Computed values

HSE06 run on Fe2PbO4 [Fd-3m] (remark: not the ground state) finished: bulk modulus B_0 = 151 GPa
MACE-MPA-0 (machine-learned potential) run on MoPtRhW [#47] finished: bulk modulus B_0 = 296 GPa
PBEsol run on Na2HOBr [P21/m] finished: bulk modulus B_0 = 26 GPa
PBEsol run on AsInO4 [#20] (remark: doubtful: it relaxed to a cell whose proportions differ from the given one's by over 8%) finished: bulk modulus B_0 = 14 GPa
HSE06+D3(BJ) run on Br3Cl4IN4 [#2] finished: bulk modulus B_0 = 6 GPa
MACE-MPA-0 (machine-learned potential) run on BaO6Sr5 [#189] finished: bulk modulus B_0 = 73 GPa
PBEsol run on H6IrY [#166] finished: bulk modulus B_0 = 88 GPa
PBEsol run on Rb4Li4Te3Se [I4mm] finished: bulk modulus B_0 = 20 GPa
PBEsol run on Hf4PdHg [P4/mmm] finished: bulk modulus B_0 = 135 GPa
MACE-MPA-0 (machine-learned potential) run on AlGa2Ir3Rh3Sc3 [#44] finished: bulk modulus B_0 = 190 GPa
PBEsol run on BeS2Zn [#26] finished: bulk modulus B_0 = 87 GPa
HSE06 run on Ni4Ti [#87] finished: bulk modulus B_0 = 205 GPa